* interface between Hf$_{5}$Si$_{3}$ and SiGe(100): r2SCAN interface energy 0.82 J/m²
* substitutional Al on the Si site at the Er$_{3}$Si$_{5}$(11$\bar{2}$1)/Si(001) interface, areal density 1.69 × 10¹⁴ cm⁻²: r2SCAN (remark: another sort of site lies lower; an idealized interface; this method failed its lab check) segregation energy (from the interior of Si) -1.03 eV, segregation energy (from the interior of Er3Si5) 0.13 eV, partition energy (inside Er3Si5 less inside Si) -1.16 eV, shift of the electron barrier (doped less clean) -0.04 eV
* film of WB$_{2}$(0001) [P6$_{3}$/mmc] on Sr$_{3}$Sn$_{2}$O$_{7}$(001) [Cmcm]: r2SCAN+rVV10 (remark: this method failed a lab check: work of separation) work of separation 2.80 J/m²
* interface between HfNi$_{2}$Si$_{2}$ and 6H-SiC(000$\bar{1}$): r2SCAN with HSE06 band edges (remark: this method failed its lab check) electron barrier 1.74 eV, hole barrier 1.17 eV
* GaSb/In$_{0.625}$Al$_{0.375}$As$_{0.375}$Sb$_{0.625}$ heterojunction, strained to GaSb (001): HSE06 with spin–orbit coupling electron barrier from the first layer into the second -0.142 eV, hole barrier from the first layer into the second 0.262 eV, calculated first layer's gap 0.589 eV, calculated second layer's gap 0.709 eV
* TiAlN$_{2}$(001) [P4/mmm] [rock salt (100)] on a LiC(101) [Immm] substrate: r2SCAN+rVV10 with HSE06 band edges (remark: this method failed a lab check: a barrier's change between two metals on one substrate) electron barrier 0.42 eV, hole barrier 4.23 eV
* amorphous Ge0.8Mg0.2O1.8 on GaN: r2SCAN with hybrid band edges (remark: a learned potential made the glass; this method failed a lab check: barrier for electrons) electron barrier 1.147 eV
* Mo(110) [Im3̄m]/Ag₂BaSnSe₄(100) [I222] interface: r2SCAN+rVV10 shortest distance across 2.55 Å, interface dipole -0.34 eV
* film of Ba$_{3}$As$_{14}$(010) [P2$_{1}$/c] on In$_{2}$O$_{3}$(110) [Ia$\bar{3}$]: r2SCAN+rVV10 work of separation 0.80 J/m², shortest distance across 2.47 Å, interface dipole 0.63 eV
* film of Nb$_{3}$Te$_{4}$(10$\bar{1}$0) [P6$_{3}$/m] on MgSiN$_{2}$(010) [Pna2$_{1}$]: r2SCAN+rVV10 (remark: this method failed a lab check: work of separation) work of separation 1.06 J/m²
* interface between TiCu and CdS(0001): r2SCAN interface energy -1.27 J/m²
* Ir3Mo on amorphous HfSiO4: r2SCAN with HSE06 band edges (remark: a learned potential made the glass; doubtful) hole barrier 4.152 eV
* film of LuMg(100) [Pm$\bar{3}$m] on InI(010) [Cmcm]: r2SCAN+rVV10 shortest distance across 2.88 Å, interface dipole -0.15 eV
* SrO$_{2}$(001) [I4/mmm]/Mg$_{2}$Sn(111) [Fm$\bar{3}$m] junction: r2SCAN+rVV10 with HSE06 band edges valence offset (film less substrate) -3.24 eV, conduction offset (film less substrate) 1.43 eV
* film of SrO$_{2}$(001) [I4/mmm] on Sc$_{2}$S$_{3}$(001) [Fddd]: r2SCAN+rVV10 work of separation 0.75 J/m², shortest distance across 2.07 Å, interface dipole -1.60 eV
* P63/mcm Ta5N6(0001) on R-3m Sb(0001): r2SCAN+rVV10 work of separation 1.76 J/m², shortest distance across 2.87 Å, contact potential -0.27 eV